Computed values

formula  symmetry  method  result
Ta3Ni2Ga  C2/m  r²SCAN  states at Fermi level 0.72 per eV per atom
Mn2WAl  Fm-3m  r²SCAN  volume 14 Å³ per atom
Na1 Si2 W1  Cmcm  r²SCAN  volume 20 Å³ per atom
As3 Co1 Cu2 Ge1  P4/nmm  r²SCAN+rVV10  density 6.98 g/cm³; energy above competing phases 207 meV/atom; cohesive energy 3.75 eV/atom; states at Fermi level 0.36 per eV per atom